Simulation summary

Task: estimate the PBE+D3(BJ) result for W2Se3Te (space group C2/m) (remark: doubtful).
Answer: electron effective mass 0.47 electron masses